First-principles data

formula	space group	case	theory	remark	result
H3PO4 attack on a Si(OSiH3)(OH)2-OSiH3 cluster representing SiO2 with Si–O bond rupture in aqueous medium	-	no further explicit waters, etchant at 1 mol/L, associative path	ωB97M-V/C-PCM//B3LYP-D4	this method missed its lab check	Gibbs energy of the reactant complex relative to the separated reactants (25 °C) 16.1 kJ/mol; Gibbs energy of the first transition state relative to the separated reactants (Si-O forms and H transfer, 25 °C) 76.5 kJ/mol; Gibbs energy of the intermediate relative to the separated reactants (adduct, 25 °C) 62.1 kJ/mol; Gibbs energy of the product complex relative to the separated reactants (25 °C) 28.3 kJ/mol
reaction Co(tmeda)Cl2* → Co(tmeda)Cl* + Cl* on Si-terminated CoSi2(111) precovered with 2.7 N(CH3)2 per nm²	-	1.49 nm² cell, tmeda: tetramethylethylenediamine	harmonic transition-state theory on rev-vdW-DF2	this method missed its lab check on clean surfaces' barriers; only an estimate, as no saddle converged; may be too fast, as any rise to the separated fragments isn't counted	log10 of the reaction probability per collision from the gas (300 °C, if the layer doesn't block it) 0.0
reaction Ni(iPr-dad)2* → Ni(iPr-dad)* + iPr-dad* on Ni/Si-terminated NiSi(111) precovered with 3.9 Cl per nm²	-	1.54 nm² cell, iPr-dad: 1,4-diisopropyl-1,4-diazabutadiene	harmonic transition-state theory on rev-vdW-DF2	this method missed its lab check on clean surfaces' barriers; includes a transfer of charge that depends on the cell, and is probably overstated; the search may have missed a lower arrangement of the layer; may be too fast, as any rise to the separated fragments isn't counted	log10 of the forward rate constant in s⁻¹ (200 °C) -5.0; log10 of the forward rate constant in s⁻¹ (300 °C) -1.7; log10 of the forward rate constant in s⁻¹ (400 °C) 0.6
intermetallic RhAl	Pm-3m	vacancy-mediated Zn diffusion, on Rh's site, paired with a vacancy of Rh, rich limits set by the pure elements or spontaneous vacancies, ignoring other compounds	RPBE on r²SCAN geometries	the same calculation in r2SCAN missed its lab check; an upper bound; diffusion in real samples may be far faster	activation energy of diffusion with equilibrium vacancies (Rh-rich) 4.61 eV; activation energy of diffusion with equilibrium vacancies (Al-rich) 3.03 eV
amorphous In-Ga-Zn oxide (In:Ga:Zn = 1:1:4)	-	O atom (neighbours Ga at 1.83 Å (which has 4 O), Zn at 1.92 Å (4 O), In at 2.09 Å (6 O)), defect-free, quenched sample 6, 1 eV broadening, energy scale calibrated to ZnO's measured peak	r²SCAN with half a core hole	not checked against measurements; a learned potential made the glass	peak cross-section of the O K-edge absorption (1st of 2 peaks) 1.30 Mb; peak cross-section of the O K-edge absorption (2nd of 2 peaks) 0.81 Mb
zircon-type HfSiO4	-	complex formed by Si on the Hf site and interstitial H (Si_{Hf}–H_{i}), charge +2, spin 1/2, about C1 symmetry, nucleus: Si with 5 O at 1.68 to 1.92 Å and 1 Si at 2.51 Å, part of the defect, 3.18 Å from the atom with the most spin	DD-PBE0 on HSE06 geometries	-	net spin on the atom (in its Voronoi cell) -0.002 electrons
neutral complex [B(H2PO4)2(OH)(H2O)] in water	-	tetrahedral, singlet, ligand bound by 2 phosphoryl O, protonated at phosphoryl O ×4; ligand, in any protonation state: phosphate	ωB97M-V/SMD//B3LYP-D4 with no outer waters	-	intrinsic atomic orbital charge on B 0.91 e; mean intrinsic atomic orbital charge per H2PO4 ligand -0.44 e; intrinsic atomic orbital charge on the water ligand 0.31 e; intrinsic atomic orbital charge on the hydroxide ligand -0.33 e; intrinsic atomic orbital charge on the most positive H 0.461 e
gas-phase protolysis Pt(CH3)CpCl2 + HCl → PtCpCl3 + CH4	-	-	ωB97M-V//ωB97X-D3(BJ)	-	Eckart tunneling factor at the highest transition state (100 °C) 1; Eckart tunneling factor at the highest transition state (200 °C) 1; Eckart tunneling factor at the highest transition state (300 °C) 1; Eckart tunneling factor at the highest transition state (400 °C) 1